DFT results

crystal & case & method & isotropic hyperfine interaction with the oxygen-17 nucleus [MHz] & ¹⁷O anisotropic HFCC A_aniso (A∥ = A_iso + 2A_aniso) [MHz] & ¹⁷O quadrupole coupling constant [MHz] & η_EFG & ∫(ρ↑ − ρ↓) dV over the atom's Voronoi cell [electrons] & s-projected spin magnetization within the atom's PAW sphere [electrons] \\
\hline
hexagonal La2O3 & substitutional Sr impurity at the La site complexed with a vacancy on the O sublattice (Sr(La)–V(O)), charge 0, spin 1/2, on the O site with 6 La at a mean 2.73 Å, about Cs symmetry, nucleus: O with 4 La at 2.30 to 2.45 Å, 2.3 Å from the atom with the most spin & HSE06 & -4.79 & -0.71 & -0.48 & 0.10 & 0.005 & 0.001 \\